β-Si3N4 [P6_3/m], pair made of a Ge-on-Si substitution and the H interstitial (Ge_Si–H_i), charge +1, atom: N with 1 H at 1.08 Å, 2 Si at 1.81 to 1.82 Å and 1 Ge at 1.92 Å, 1.1 Å from the defect / PBEsol ΔSCF on r2SCAN geometries (remark: such values missed their lab check) / ΔE_B(N 1s) relative to the same site in the perfect lattice 2.05 eV / N 1s binding energy minus its site-averaged value in the defect-free lattice 1.77 eV
amorphous SiO2 surface with OH at an areal density of 4.1 nm⁻², N atom (in a molecule with no bond to the surface; bonded to N and C; accepting an H bond from O) of intact adsorbed benzotriazole, coverage 0.69 × 10¹⁴ cm⁻² / r2SCAN ΔSCF on r2SCAN+rVV10 geometries (remark: not checked against measurements; one small patch, and a learned potential made the glass; the surface is metastable, as it has a lower form) / core-level N 1s binding-energy shift (relative to N bonded to N and C in gaseous benzotriazole) 0.30 eV / initial-state part of the N 1s shift (relative to N bonded to N and C in gaseous benzotriazole) 1.17 eV / final-state (screening) part of the N 1s shift (relative to N bonded to N and C in gaseous benzotriazole) -0.87 eV